DFT results

We ran r²SCAN+rVV10 on polar o-Hf0.5Zr0.5O2 with 6.25% of the cations replaced by Ce (coherent with the (111) plane of the polar phase at +3% biaxial strain, in its own most stable orientation, one SQS supercell (Hf15Zr15Ce2O64)) (remark: not checked against measurements) and found that its energy relative to the polar orthorhombic Pca2_1 film is 0.0 meV per formula unit.
When ZrO2 in the tetragonal P42/nmc phase with 6.25% cerium substitution on the cation sublattice (coherent with the (111) plane of the polar phase at -1% biaxial strain, in its own most stable orientation, one SQS supercell (Zr30Ce2O64)) is calculated with r²SCAN+rVV10 (remark: this method missed its lab check), the energy relative to the polar orthorhombic Pca2_1 film is 12.7 meV per formula unit.
When monoclinic P21/c ZrO2 with 6.25% cation-site Y doping and 1.56% of O sites vacant for charge compensation (coherent with the (111) plane of the polar phase at +1% biaxial strain, in its own most stable orientation, one SQS supercell (Zr30Y2O63)) is calculated with PBEsol (remark: not checked against measurements), the energy relative to the polar orthorhombic Pca2_1 film is 27.7 meV per formula unit.
We ran r²SCAN+rVV10 on monoclinic P21/c ZrO2 with 3.12% cation-site Sr doping and 1.56% of O sites vacant for charge compensation (coherent with the (001) plane of the polar phase at -1% biaxial strain, in its own most stable orientation, one SQS supercell (Zr31SrO63)) (remark: not checked against measurements) and found that its energy relative to the polar orthorhombic Pca2_1 film is -14.7 meV per formula unit.
We ran HSE06 on r²SCAN+rVV10 geometries on aluminum-doped HfO2 in the polar Pca2_1 phase, Al on 6.25% of cation sites with compensating V_O on 1.56% of O sites (coherent with the (111) plane of the polar phase at -1% biaxial strain, in its own most stable orientation, one SQS supercell (Hf30Al2O63)) (remark: not checked against measurements) and found that its energy relative to the polar orthorhombic Pca2_1 film is 0.0 meV per formula unit.
When Ti-doped m-ZrO2 (P21/c), 6.25 cat% Ti (coherent with the (111) plane of the polar phase at -2% biaxial strain, in its own most stable orientation, one SQS supercell (Zr30Ti2O64)) is calculated with r2SCAN (remark: not checked against measurements; the monoclinic phase is strongly distorted), the energy relative to the polar orthorhombic Pca2_1 film is -22.1 meV per formula unit.
We ran LDA on Ca-doped tetragonal (P42/nmc) ZrO2 with Ca on 3.12% of cation sites and compensating vacancies on 1.56% of O sites (coherent with the (111) plane of the polar phase at -2% biaxial strain, in its own most stable orientation, one SQS supercell (Zr31CaO63)) (remark: the same calculation in r2SCAN+rVV10 missed its lab check) and found that its energy relative to the polar orthorhombic Pca2_1 film is -26.5 meV per formula unit.
When antipolar orthorhombic (Pbca) Hf0.5Zr0.5O2 with Ca on 3.12% of the cation sites and compensating vacancies on 1.56% of the O sites (clamped to the polar phase's (111) plane at -3% biaxial strain, in its own lowest orientation, one quasi-random Zr16Hf15CaO63 cell) is calculated with LDA (remark: not checked against measurements), the energy relative to the polar orthorhombic Pca2_1 film is -23.3 meV per formula unit.
We ran PBEsol on monoclinic P21/c Hf0.5Zr0.5O2 with 6.25% cation-site Al doping and 1.56% of O sites vacant for charge compensation (coherent with the (001) plane of the polar phase at 0% biaxial strain, in its own most stable orientation, one SQS supercell (Hf15Zr15Al2O63)) (remark: not checked against measurements) and found that its energy relative to the polar orthorhombic Pca2_1 film is -41.0 meV per formula unit.
When Sc-doped antipolar orthorhombic Pbca Hf0.5Zr0.5O2 with 6.25% Sc on the cation sites and 1.56% charge-compensating O vacancies on the O sites (coherent with the (111) plane of the polar phase at -3% biaxial strain, in its own most stable orientation, one SQS supercell (Hf15Zr15Sc2O63)) is calculated with HSE06 on r²SCAN+rVV10 geometries (remark: not checked against measurements), the energy relative to the polar orthorhombic Pca2_1 film is -14.2 meV per formula unit.
We ran HSE06 on r²SCAN+rVV10 geometries on monoclinic (P21/c) Hf0.5Zr0.5O2 (clamped to the polar phase's (001) plane at 0% biaxial strain, in its own lowest orientation, one quasi-random Hf16Zr16O64 cell) (remark: not checked against measurements) and found that its energy relative to the polar orthorhombic Pca2_1 film is -55.8 meV per formula unit.
When polar orthorhombic (Pca21) HfO2 (clamped to the polar phase's (111) plane at +2% biaxial strain, in its own lowest orientation) is calculated with r²SCAN+rVV10 (remark: not checked against measurements), the energy relative to the polar orthorhombic Pca2_1 film is 0.0 meV per formula unit.